Q: What does PBEsol+D3(BJ) give for a (110)-oriented surface of zinc blende ZnSe (18.3 Å thick film) (remark: doubtful: it includes the strain energy of another functional's geometry)?
A: The surface energy is 0.7 J/m2.
Experiment gives it a surface energy of 0.6 J/m² ((110) face, fracture energy, fracture experiments).